Calculated properties

[PBEsol ΔSCF on r2SCAN+rVV10 geometries] hydroxylated monoclinic HfO2(-111), with 2.3 terminal OH and 2.3 bridging OH per nm², surface O atom (bonded to 3 Hf, and to Hf of the adsorbate; 1.4 Å below the adsorbate-free surface's top heavy atom) beside the adsorbed product of the step O-H* + O-Hf(NMe2)3* → (O)2Hf(NMe2)2* + HNMe2 (earlier: Hf(NMe2)4 binds at O-H and loses NMe2 as HNMe2), coverage 0.76 per nm² (remark: its lab check passed, but had no case like this; the product may have lower forms): O 1s core-electron binding energy (CEBE) from the adsorbate-free substrate's vacuum level on a scale anchored to one measured line = 534.94 eV, ΔBE(O 1s) vs. the substrate peak = -0.40 eV
[r2SCAN molecular dynamics] initially bare W(110), then modified (added O: 3.5 per nm²), recoil ejection of O from the surface, kick along the outward normal to the O atom, which has 3 O-W bonds to the surface and is outermost, 0.85 nm² cell at 0 K (remark: this method missed its lab check on differences between elements' cohesive energies; from the kinematics of one elastic head-on hit from behind, so not a sputtering threshold): lowest helium ion kinetic energy that can impart the threshold recoil = 11.8 eV, lowest neon ion kinetic energy that can impart the threshold recoil = 7.69 eV, lowest argon ion kinetic energy that can impart the threshold recoil = 9.29 eV, lowest krypton ion kinetic energy that can impart the threshold recoil = 14.1 eV, lowest xenon ion kinetic energy that can impart the threshold recoil = 19.6 eV, lowest primary electron energy able to impart the threshold recoil = 52.6 keV